Computed values

Task: estimate the r2SCAN meta-GGA result for TiNbMo in I4mm, No. 107.
Answer: unscreened plasma energy of free electrons 5.30 eV, least unscreened plasma energy over polarisations 3.77 eV, lowest plasmon 10.92 eV, plasmonic quality −ε1/ε2 at 633 nm 0.02, sunlight absorbed by an opaque piece 35 % and daylight through a 10 nm film 15 %

Q: What does r2SCAN meta-GGA give for Ti6IrN in P-1?
A: The unscreened plasma energy of free electrons is 2.15 eV, the least unscreened plasma energy over polarisations is 1.62 eV, the lowest plasmon is 16.26 eV, the sunlight absorbed by an opaque piece is 43 %, the daylight through a 10 nm film is 18 % and the width of hyperbolic range is 0.00 eV.

Q: What does r2SCAN meta-GGA give for CaAu₂Zn₅ in Immm, No. 71?
A: The unscreened plasma energy of free electrons is 6.14 eV, the least unscreened plasma energy over polarisations is 5.48 eV, the lowest plasmon is 11.04 eV, the plasmonic quality −ε1/ε2 at 633 nm is 0.92, the sunlight absorbed by an opaque piece is 24 % and the daylight through a 10 nm film is 22 %.

Task: estimate the r²SCAN+rVV10 result for Cu₇As in Pmmn, No. 59.
Answer: unscreened plasma energy of free electrons 6.17 eV, least unscreened plasma energy over polarisations 3.49 eV, lowest plasmon 12.03 eV, plasmonic quality −ε1/ε2 at 633 nm 1.2, sunlight absorbed by an opaque piece 23 % and daylight through a 10 nm film 35 %

Q: What does r2SCAN meta-GGA give for CaNiCu₂ in R3̄m, No. 166?
A: The unscreened plasma energy of free electrons is 5.42 eV, the least unscreened plasma energy over polarisations is 3.64 eV, the lowest plasmon is 7.85 eV, the plasmonic quality −ε1/ε2 at 633 nm is 0.32, the sunlight absorbed by an opaque piece is 40 % and the daylight through a 10 nm film is 33 %.

Task: estimate the r2SCAN meta-GGA result for Sr2Pt4Sn3Sb in P-4m2.
Answer: unscreened plasma energy of free electrons 4.42 eV, least unscreened plasma energy over polarisations 2.06 eV, lowest plasmon 11.84 eV, plasmonic quality −ε1/ε2 at 633 nm 0.64, sunlight absorbed by an opaque piece 37 % and daylight through a 10 nm film 36 %

Q: What does r2SCAN meta-GGA give for Ti₃CuAl₃Ge₂ in P6̄2m, No. 189?
A: The unscreened plasma energy of free electrons is 1.22 eV, the least unscreened plasma energy over polarisations is 1.15 eV, the lowest plasmon is 17.51 eV, the sunlight absorbed by an opaque piece is 46 %, the daylight through a 10 nm film is 24 % and the width of hyperbolic range is 0.00 eV.

Q: What does r2SCAN meta-GGA give for Sc₃Mg₃PdGe₂ in P6̄2m, No. 189?
A: The unscreened plasma energy of free electrons is 2.43 eV, the least unscreened plasma energy over polarisations is 1.63 eV, the lowest plasmon is 14.84 eV, the sunlight absorbed by an opaque piece is 47 %, the daylight through a 10 nm film is 23 % and the width of hyperbolic range is 0.01 eV.

Task: estimate the r2SCAN meta-GGA result for Sc₂Rh₂Ga₃Ge in Cm, No. 8.
Answer: unscreened plasma energy of free electrons 4.42 eV, least unscreened plasma energy over polarisations 3.70 eV, lowest plasmon 15.92 eV, plasmonic quality −ε1/ε2 at 633 nm 0.14, sunlight absorbed by an opaque piece 44 % and daylight through a 10 nm film 32 %

Task: estimate the r2SCAN meta-GGA result for RbCuCoSe₃ in P2₁/m, No. 11.
Answer: unscreened plasma energy of free electrons 1.78 eV, least unscreened plasma energy over polarisations 0.35 eV, lowest plasmon 14.03 eV, sunlight absorbed by an opaque piece 66 %, daylight through a 10 nm film 40 % and width of hyperbolic range 0.14 eV

Q: What does r2SCAN meta-GGA give for Y₅RhS₄ in I4/mmm, No. 139?
A: The unscreened plasma energy of free electrons is 3.89 eV, the least unscreened plasma energy over polarisations is 2.58 eV, the lowest plasmon is 13.16 eV, the plasmonic quality −ε1/ε2 at 633 nm is 0.36, the sunlight absorbed by an opaque piece is 44 % and the daylight through a 10 nm film is 59 %.

Q: What does r2SCAN meta-GGA give for Ca₂Pt₃ in Cmce, No. 64?
A: The unscreened plasma energy of free electrons is 3.51 eV, the least unscreened plasma energy over polarisations is 2.31 eV, the lowest plasmon is 8.04 eV, the sunlight absorbed by an opaque piece is 50 %, the daylight through a 10 nm film is 32 % and the width of hyperbolic range is 0.00 eV.